Calculations on the dissociative attachment of a free electron to MoBr5 (gas phase, products MoBr4⁻ and Br) with ωB97M-V//ωB97X-D3(BJ) (remark: not checked against measurements; unsure, as CCSD(T) disagrees) yield an E_th (thermochemical, 0 K) of -2.10 eV. Calculations on the reaction MoCp2H2 → MoH(C5H5)2* + H* (MoCp2H2 = bis(cyclopentadienyl)dihydridomolybdenum) on OH-covered Cu2O(100) (5.6 bridging OH per nm²), a model for native Cu oxide (surface cell area 1.43 nm², p = 10 Pa) with transition-state theory on rev-vdW-DF2//r2SCAN+rVV10 (remark: this method missed its lab check on sticking probabilities; a lower path may exist; the product can fall back, so it assumes a further step that takes 1 s) yield a log10 of the site-normalised net rate (s⁻¹) at 150 °C, parallel reactions not considered of -11.2, a log10 of the site-normalised net rate (s⁻¹) at 250 °C, parallel reactions not considered of -9.2, a log10 of the site-normalised net rate (s⁻¹) at 350 °C, parallel reactions not considered of -8.9 and a log10 of the site-normalised net rate (s⁻¹) at 450 °C, parallel reactions not considered of -9.5. With HSE06, we obtain for H interstitial in 3:2:1 (In:Ga:Zn) amorphous In-Ga-Zn oxide (174-atom cell, configuration 7) (remark: a learned potential made the glass; not checked against measurements; the RPA puts such levels lower in energy) a level depth E_C − ε(+1/-1) with each charge at its own most stable site (charge -1 limited to the hydride form) of -1.12 eV and an E_c − E(+1/-1), lowest-energy site for each charge state of -0.64 eV. Calculations on the polar Pca2₁ phase of HfO2 with 6.25 cat.% Pr and compensating vacancies on 1.56% of O sites (no applied stress, random alloy modelled by one Hf30Pr2O63 SQS, single-domain, axis convention: 1 the longest axis, 3 parallel to P on the fluorite-referenced branch) with HSE06 (remark: not checked against measurements) yield a piezoelectric coefficient d33 of -2.0 pm/V, a piezoelectric coefficient d31 of -4.3 pm/V, a piezoelectric coefficient d32 of -1.7 pm/V, a piezoelectric coefficient d15 of -4.9 pm/V, a piezoelectric coefficient d24 of 5.3 pm/V and an effective piezoelectric coefficient d33,f of a clamped film along c of -3.64 pm/V. With PBEsol (partly with r2SCAN force constants) + T-matrix and Boltzmann transport, we obtain for a Be_{Ga} center in ZnInGaO4 (No. 160) (ordered host, defect charge -1, defect density 1E20/cm³, carrier scattering of phonons omitted, direction-averaged) (remark: the same calculation in r2SCAN missed its lab check on dopants that give free carriers; the defect's scattering is probably a little low; the real, disordered material conducts heat much less well) a lattice thermal conductivity (T = 300 K, boundary mean free path Λ_b = 20 nm) of 4.68 W/m-K, a lattice thermal conductivity (T = 300 K, boundary mean free path Λ_b = 100 nm) of 8.01 W/m-K and a lattice thermal conductivity (T = 300 K, boundary mean free path Λ_b = 1000 nm) of 13.7 W/m-K. With HSE06, we obtain for amorphous Ga2O3 with one added water molecule (intact or forming two hydroxyl groups) (at a site beside a void where it rests at charge 0 as two hydroxyls, with O bonded to Ga at 1.92 Å, Ga at 1.94 Å, and O bonded to Ga at 1.88 Å, Ga at 1.95 Å) (remark: a learned potential made the glass; not checked against measurements, and a related check on crystals missed; one site in one model) an energy of the dissociated state (two OH groups) relative to the molecular state of -0.65 eV. With one-shot HSE06 on r2SCAN+rVV10 orbitals and geometries, we obtain for the 6-cation-layer free-standing (100) slab of C2/m θ-Al2O3 (hkl for a 11.8 × 2.9 × 5.6 Å cell, 2×1 in-plane cell, +3 H2O per face per 33 Å²) (remark: not checked against measurements; some molecules are loosely bound and turn easily; sensitive to the arrangement of H; the k-mesh can miss a band edge) an IP (average of both sides) of 6.38 eV, an electron affinity averaged over both surfaces of 1.02 eV and a theoretical band gap (counting any surface states) of 5.4 eV. Calculations on Ti(NO3)4 in the solid state (molecular crystal, sp. gr. P21/c, Z(primitive) = 4) with r2SCAN+rVV10//rev-vdW-DF2 (remark: the same calculation in rev-vdW-DF2 missed its lab check on differences between like compounds) yield a static sublimation energy without vibrational contributions of 93.4 kJ mol⁻¹ and a solid-to-gas enthalpy change at 298 K of 88.2 kJ mol⁻¹. With r2SCAN with HSE06 band edges, we obtain for a W_{i} center in Si2ON2 (No. 36) (growth conditions chosen to minimise the dopant's formation energy, W chemical potential 0 eV referenced to the element) (remark: a lower state may be missing; not checked against measurements) a defect formation energy at the valence band maximum (q = +1) of 4.68 eV, a defect formation energy at the valence band maximum (q = 0) of 7.81 eV, a defect formation energy at the valence band maximum (q = -1) of 12.04 eV, a defect formation energy at the valence band maximum (q = -2) of 17.42 eV and an E_form (E_F at midgap) of 7.81 eV. With optB88-vdW//rev-vdW-DF2, we obtain for the elementary step Si2H6* + * → SiH3SiH2* + H* on TaSi2(10-12) with Si termination (remark: the same calculation in rev-vdW-DF2 missed its lab check; an adsorbate has partly split; it probably has a faster way to split; the saddle is mainly another motion than the bond's breaking; further bonds break past the saddle) a forward activation barrier from the adsorbed reactant of 0.18 eV. Calculations on the reaction O-Hf(NEtMe)3* + N2H4 → O-Hf(NEtMe)2(NHNH2)* + HNEtMe (co-reactant's ligand exchange; following O-H* + Hf(NEtMe)4 → O-Hf(NEtMe)3* + HNEtMe; the grafted Hf is bonded to one O and one OH of the surface) on α-cristobalite SiO2(101) with 4.9 single silanols per nm² (1.63 nm² cell) with transition-state theory on rev-vdW-DF2//r2SCAN+rVV10 (remark: r2SCAN+rVV10 missed its lab check on barriers; a barrierless path may exist; a higher saddle may lie on the way; a lower path may exist) yield a decadic logarithm of the rate per available site in 1/s, from the gas phase over the barrier, at 1 Torr and 200 °C of -1.5, a decadic logarithm of the rate per available site in 1/s, from the gas phase over the barrier, at 1 Torr and 300 °C of -1.2, a decadic logarithm of the rate per available site in 1/s, from the gas phase over the barrier, at 1 Torr and 400 °C of -1.0, a log10 of the surface reaction rate constant in s⁻¹, starting from the adsorbed state, at 100 °C of -2.6, a log10 of the surface reaction rate constant in s⁻¹, starting from the adsorbed state, at 200 °C of 0.6 and a log10 of the surface reaction rate constant in s⁻¹, starting from the adsorbed state, at 300 °C of 2.7. With a mean-field microkinetic model on r2SCAN+rVV10//rev-vdW-DF2 (worse than guessing on published processes), we obtain for thermal atomic layer deposition of Mo on Mo(321) using Mo((CH3)3CN)2(N(CH3)2)2 followed by SiH4 (doses: 10 Pa for 2 s then 100 Pa for 10 s, with 5 s purges) (remark: this model missed its lab check; every site acts as a step edge in the model; the model has no sink for the precursor's carbon, so any that stays limits growth; saturation is unsure, as dense layers rebuild the surface; no growth of Mo, with solid MoSi2 favoured; that may be false, as this functional puts deposition too far uphill) a net Mo growth per cycle at 100 °C of 0.00 atoms/nm², a net Mo growth per cycle at 300 °C of 0.00 atoms/nm² and a net Mo growth per cycle at 400 °C of 0.00 atoms/nm². Calculations on Hf on Al's site in TiAl3 (I4/mmm) (the lowest of the inequivalent sites) with RPBE on r2SCAN geometries (remark: not checked against measurements) yield a heat of solution of hafnium (references: bulk Hf and bulk Al) of 0.52 eV. With r2SCAN with semicore states, we obtain for an O atom (bonded to 2 In and 2 Ga at 1.86 to 2.34 Å) in amorphous 3:1:2 indium-gallium-zinc oxide (sample 5, generated by quenching, no defect introduced) (remark: such values missed their lab check; a learned potential made the glass) a C_Q(¹⁷O) of 3.45 MHz. Calculations on the decomposition of surface-bound CH2NH to surface-bound CH2N and hydrogen adatom on W(110) with RPBE//rev-vdW-DF2 yield a forward activation barrier from the adsorbed reactant of 1.00 eV and an apparent activation energy relative to the gas-phase reactant of -0.95 eV. With PBEsol, we obtain for W lattice-matched in-plane to an Pd(110) substrate (remark: the same calculation in r2SCAN+rVV10 missed its lab check on wetting) an incremental formation energy per atom of layer 1 vs. unstrained bulk metal (negative values indicate wetting) of 1.08 eV, a film growth energy per atom for monolayer 2, referenced to the relaxed bulk metal of 0.18 eV, a film growth energy per atom for monolayer 3, referenced to the relaxed bulk metal of 0.48 eV, an areal energy cost of depositing the first monolayer from the bulk metal (negative if favorable) of 1.62 J/m2, a first-layer binding energy per atom with respect to isolated gas-phase atoms (positive if bound) of 8.07 eV and an energy per film atom to move the first monolayer from on top of the substrate to just below its top layer of -1.25 eV. With r2SCAN, we obtain for ZrO2, polar orthorhombic Pca21 structure, O sublattice 3.12% vacant with no charge compensation (Zr32O62 cell, single-domain (001) film at -2% equibiaxial strain, index 1 for the long axis and 3 for the direction of polarization with respect to fluorite) (remark: not checked against measurements) an elastic constant C44 of 89 GPa, an elastic constant C55 of 96 GPa and an elastic constant C66 of 141 GPa. Calculations on sphalerite-type ZnO with Mg occupying 33.3% of the cation sublattice (fully relaxed Zn32Mg16O48 supercell, one special quasi-random structure) with r2SCAN+rVV10 (remark: not checked against measurements) yield a cell parameter a of 4.541 Å. Calculations on atomic sulfur adsorbed on the (111) surface of Cu (No. 225) ((332) vicinal, no reconstruction, step B (close-packed, triangular microfacet), 11.7 Å terraces, 1 S/7.6 Å of step) with r2SCAN+rVV10 on rescaled PBEsol geometries (remark: not checked against measurements) yield a step-edge binding energy E_b (most favourable terrace site to most favourable step site, positive for attraction to the step) of 0.30 eV, a change in step line energy upon S segregation from the terrace to the step edge of -40 meV/Å, a log₁₀ of the step/terrace Boltzmann population ratio per site at 25 °C (lowest-energy site of each, dilute limit) of 5.1, a log₁₀ of the step/terrace Boltzmann population ratio per site at 200 °C (lowest-energy site of each, dilute limit) of 3.2 and a log₁₀ of the step/terrace Boltzmann population ratio per site at 400 °C (lowest-energy site of each, dilute limit) of 2.2. Calculations on Gd-doped tetragonal (P42/nmc) ZrO2 with Gd on 6.25% of cation sites and compensating vacancies on 1.56% of O sites (in-plane lattice fixed to the polar phase's (111) plane at -2% biaxial strain, most stable orientation of this phase, one Zr30Gd2O63 special quasirandom structure) with PBEsol (remark: the same calculation in r2SCAN+rVV10 missed its lab check; the polar phase is strongly distorted) yield a ΔE relative to the polar Pca2_1 film of -12.4 meV per formula unit. Calculations on the etch step H(g) → H (on its neighbour Ge), with the surface's Si-Ge parted (the first reaction of H• near the Si-Ge back bond of (*Ge)2(*SiH)SiH; Ge in place of two of the site's Si neighbours) on Si(100)-(2×1):H with one H on each dimer atom (periodic surface cell, 1.18 nm² in area) with HSE06-D3(BJ)//r2SCAN+rVV10 with a ωB97M-V cluster correction (remark: not checked against measurements) yield a ΔE_rxn (separated reactants → product) of -0.81 eV. With r2SCAN, we obtain for a vacancy of Hf next to interstitial H in HfSiO4 (I41/amd) (charge -1, C1 symmetry, local vibrational mode: the 2nd highest of 3 found about its light atoms, mainly a stretch of Si-O, in a phonon gap) (remark: further local modes may be missing) a proportion of the vibrational mode's kinetic energy localised on the oxygen of the defect of 0.60, a mode KE fraction on one Si (1.71 Å from defect O) of 0.26, a modal KE fraction (O neighbor, 1.49 Å from defect O) of 0.06 and an inclination to the c axis of the motion of the oxygen atom in the defect of 56 degrees. Calculations on a surface N atom (bonded to 4 Ta, and to C of the adsorbate; 0.5 Å above the adsorbate-free surface's top heavy atom) beside reacted hexafluorobutadiene (split into C4F2 (on N and Ta) and 4 × F (on Ta)) on TaN(100) (cubic, clean, distorted) (0.65 nm⁻² coverage) with r2SCAN ΔSCF on r2SCAN+rVV10 geometries (remark: its lab check passed, but had no case like this; the thin slab distorts; the surface is metastable, as it has a lower form; the slab is probably too thin, so it may be 0.4 eV off; other products may be lower) yield a N 1s binding energy (referenced to the Fermi level, calibrated to one measured line) of 398.39 eV, a N 1s chemical shift referenced to the substrate's own N 1s line of -0.03 eV, an initial-state N 1s chemical shift referenced to the substrate signal of -0.37 eV and a final-state contribution to the N 1s core-level shift relative to the substrate peak of 0.34 eV. Calculations on an O atom (bonded to 3 Ga; 2.56 Å from the defect) at interstitial H (charge +1; as a hydroxyl; nearest metals Ga at 2.4 Å, Ga at 2.4 Å, Ga at 2.7 Å, Ga at 2.8 Å and Ga at 3.2 Å) in amorphous 1:2:1 indium-gallium-zinc oxide with LAK on r2SCAN geometries (remark: such values missed their lab check; a learned potential made the glass; includes a lasting rearrangement of the glass) yield a C_Q(¹⁷O) of 4.52 MHz. With PBEsol on HSE06 geometries, we obtain for Mg on Hf's site in HfZrO4 (Pc) (polar orthorhombic phase, Hf and Zr in alternate (001) planes, charge -1, spin 1/2, about C1 symmetry, nucleus: O with 1 Hf at 2.06 Å and 2 Zr at 2.06 to 2.16 Å, 2.83 Å from the atom with the most spin) an isotropic hyperfine parameter a for ¹⁷O of -1.45 MHz, an anisotropic ¹⁷O hyperfine coupling constant b (A∥ = a + 2b) of -3.43 MHz, a C_Q(¹⁷O) of -1.09 MHz and a net spin within the atom's Voronoi cell of 0.020 electrons. Calculations on an isolated neutral Li–B atom pair (head-on impact, CM-frame energies, lowest electronic state obtained) with scalar-relativistic LDA (remark: not checked against measurements) yield a classical turning point at 1 eV of 1.347 Å, a classical turning point at 3 eV of 1.197 Å, a classical turning point at 10 eV of 0.913 Å, a classical turning point at 30 eV of 0.629 Å, a classical turning point at 100 eV of 0.4097 Å and a classical turning point at 300 eV of 0.2518 Å. With LAK on r2SCAN geometries, we obtain for an O atom (bonded to 2 In and 1 Zn at 1.91 to 2.13 Å) in amorphous 5:1:3 indium-gallium-zinc oxide (sample 3, generated by quenching, no defect introduced) (remark: such values missed their lab check; a learned potential made the glass) a C_Q(¹⁷O) of 3.05 MHz. With CCSD(T)//ωB97X-D3(BJ), we obtain for the gas-phase dissociative electron attachment e⁻ + Et2S → CH3CHSCH2CH3⁻ + H (parent molecule: diethyl sulfide) (remark: not checked against measurements) an E_th (thermochemical, 0 K) of 3.41 eV. Calculations on C on O's site in HfO2 (Pca21) (in its lowest form at each charge) with HSE06 (remark: not checked against measurements) yield a relaxation volume ΔV_rel of the +1 charge state, Fermi energy at the valence band edge of 4.2 Å³ and a relaxation volume at charge +1, Fermi level at the bottom of the conduction band of 5.6 Å³. With r2SCAN+rVV10, we obtain for a single molybdenum atom on the (100) face of iridium (remark: this method missed its lab check on metal adatoms) a ΔE_ads from the free atom (negative = exothermic) of -6.047 eV. With RPBE on r2SCAN geometries, we obtain for an Rh atom occupying an Ta site in amorphous TaN (site-averaged) (remark: not checked against measurements; a learned potential made the glass) a substitution energy relative to bulk Rh and bulk Ta of 1.83 eV. With HSE06 on r2SCAN+rVV10 geometries, we obtain for an anatase TiO2 supercell of 12 formula units with 1 Ti replaced by Be and 1 O vacancy (lowest-energy config. found, stress σ = 0) (remark: the same calculation in r2SCAN+rVV10 missed its lab check; these methods wrongly put other TiO2 phases below rutile) an energy relative to rutile of -85.6 meV per formula unit.